Computed values

BaSrRu$_2$O$_6$ (barium strontium ruthenium oxide) (space group P6$_3$/mmc, no. 194) by DFT (PBEsol) (remark: doubtful: the cell and its end members may not have kept one structure) → mixing enthalpy with respect to P63/mmc BaRuO$_3$ and P63/mmc SrRuO$_3$ -0.361 meV atom⁻¹